With DFT (PBE), we obtain for the (11-20) surface of Ti2PBr (P-6m2) (6.7 Å film) a mean distance to the nearest neighbour of 2.468 Å, a distance between the film's outermost nuclei of 5.902 Å and a shortest distance between two atoms of 2.381 Å.
With r2SCAN meta-GGA, we obtain for the (11-20) surface of δ1-molybdenum mononitride (10.0 Å film) a mean distance to the nearest neighbour of 2.130 Å, a distance between the film's outermost nuclei of 8.451 Å and a shortest distance between two atoms of 2.078 Å.
Calculations on the (0 1 0) surface of cadmium antimonide (CdSb) (Pbca) (4.1 Å film) with r2SCAN meta-GGA yield a mean distance to the nearest neighbour of 2.782 Å, a distance between the film's outermost nuclei of 2.230 Å and a shortest distance between two atoms of 2.782 Å.
Calculations on the (1 1 1) surface of tungsten (W) (22.8 Å film) with DFT (PBEsol) yield a mean distance to the nearest neighbour of 2.664 Å, a distance between the film's outermost nuclei of 21.30 Å and a shortest distance between two atoms of 2.481 Å.
Calculations on the (10-10) surface of cadmium zinc selenide (CdZn2Se3) (P63mc) (10.6 Å film) with DFT (PBEsol) yield a mean distance to the nearest neighbour of 2.443 Å, a distance between the film's outermost nuclei of 9.163 Å and a shortest distance between two atoms of 2.324 Å.
With DFT (PBEsol), we obtain for the (0 0 1) surface of C11b niobium disilicide (8.2 Å film) a mean distance to the nearest neighbour of 2.531 Å, a distance between the film's outermost nuclei of 6.297 Å and a shortest distance between two atoms of 2.518 Å.
Calculations on the (001) surface of LiAlO2 (P41212) (7.8 Å film) with DFT (PBEsol) yield a mean distance to the nearest neighbour of 1.755 Å, a distance between the film's outermost nuclei of 6.429 Å and a shortest distance between two atoms of 1.669 Å.
With DFT (PBE), we obtain for the (11-20) surface of CuPt-ordered InGaSb2 (R3m) (4.5 Å film) a mean distance to the nearest neighbour of 2.701 Å, a distance between the film's outermost nuclei of 3.080 Å and a shortest distance between two atoms of 2.648 Å.
With DFT (PBEsol), we obtain for the (001) surface of TiGeSi (C2/c) (10.8 Å film) a mean distance to the nearest neighbour of 2.548 Å, a distance between the film's outermost nuclei of 9.001 Å and a shortest distance between two atoms of 2.471 Å.
Calculations on a (001) surface slab of CoPtNi intermetallic (about 13 Å thick ({0001} on the underlying hexagonal axes), with Pd for the outermost Pt) with DFT (PBE) yield a mean distance to the nearest neighbour of 2.518 Å, a height between the outermost atoms of 10.64 Å and a distance from a replaced site to the nearest atom of the rest of the film of 2.591 Å.
Calculations on the (11-20) surface of CdMgSSe (R3m) (4.2 Å film) with DFT (PBE) yield a mean distance to the nearest neighbour of 2.445 Å, a distance between the film's outermost nuclei of 2.575 Å and a shortest distance between two atoms of 2.396 Å.
With DFT (PBEsol), we obtain for a (0001) film of Zr (about 13 Å thick, with Nb for the outermost Zr) a mean distance to the nearest neighbour of 2.972 Å, a height between the outermost atoms of 9.746 Å and a distance from a replaced site to the nearest atom of the rest of the film of 2.919 Å.
With PBE+D3(BJ), we obtain for a 2D sheet of Bi3SbTe6 (Cm) (1 layer) a mean distance to the nearest neighbour of 3.056 Å, a height between the outermost atoms of 7.563 Å, a lattice constant a of 4.319 Å and a lattice constant b of 7.493 Å.
Calculations on the (110) surface of AlB2P3 (Cmc21) (5.2 Å film) with DFT (PBE) yield a mean distance to the nearest neighbour of 1.993 Å, a distance between the film's outermost nuclei of 3.529 Å and a shortest distance between two atoms of 1.897 Å.
Calculations on the (0001) surface of AgMg3 intermetallic (P63/mmc) (12.2 Å film) with DFT (PBEsol) yield a mean distance to the nearest neighbour of 2.943 Å, a distance between the film's outermost nuclei of 9.973 Å and a shortest distance between two atoms of 2.851 Å.
With DFT (PBE), we obtain for the (11-20) surface of wurtzite cuprous chloride (7.7 Å film) a mean distance to the nearest neighbour of 2.277 Å, a distance between the film's outermost nuclei of 6.022 Å and a shortest distance between two atoms of 2.245 Å.
With DFT (PBE), we obtain for the (0 0 1) surface of titanium niobium nitride (Ti2NbN3) (I4/mmm) (6.5 Å film) a mean distance to the nearest neighbour of 2.093 Å, a distance between the film's outermost nuclei of 4.508 Å and a shortest distance between two atoms of 2.019 Å.
With r2SCAN meta-GGA, we obtain for the (100) surface of FeB-type HfSi (Pnma) (10.2 Å film) a mean distance to the nearest neighbour of 2.545 Å, a distance between the film's outermost nuclei of 8.637 Å and a shortest distance between two atoms of 2.423 Å.
Calculations on the (0 0 1) surface of tin germanide (Sn4Ge3) (C2/m) (6.2 Å film) with DFT (PBE) yield a mean distance to the nearest neighbour of 2.852 Å, a distance between the film's outermost nuclei of 3.781 Å and a shortest distance between two atoms of 2.816 Å.
Calculations on the (1 0 0) surface of Ti2SiGe (Pmn21) (7.3 Å film) with r2SCAN meta-GGA yield a mean distance to the nearest neighbour of 2.489 Å, a distance between the film's outermost nuclei of 5.839 Å and a shortest distance between two atoms of 2.428 Å.
With DFT (PBEsol), we obtain for the (1 1 0) surface of niobium phosphide (NbP) (I41md) (7.0 Å film) a mean distance to the nearest neighbour of 2.448 Å, a distance between the film's outermost nuclei of 5.960 Å and a shortest distance between two atoms of 2.376 Å.
Calculations on the (0 1 0) surface of yttrium indium nitride (YIn2N3) (Immm) (7.2 Å film) with DFT (PBEsol) yield a mean distance to the nearest neighbour of 2.312 Å, a distance between the film's outermost nuclei of 4.811 Å and a shortest distance between two atoms of 2.293 Å.
Calculations on the (110) surface of InGaS3 (C2/m) (11.0 Å film) with r2SCAN meta-GGA yield a mean distance to the nearest neighbour of 2.297 Å, a distance between the film's outermost nuclei of 10.29 Å and a shortest distance between two atoms of 2.137 Å.
Calculations on a sheet of Ge2SSe (P21/m) (1 layer) with rVV10 yield a mean distance to the nearest neighbour of 2.499 Å, a height between the outermost atoms of 2.532 Å, a lattice constant a of 3.881 Å and a lattice constant b of 4.377 Å.